Computed values

| Compound | Symmetry | Functional | Net moment [μB/atom] |
|---|---|---|---|
| Ag24(NO4)(AsO4)7 | I23 | HSE06 hybrid DFT | 0.00 |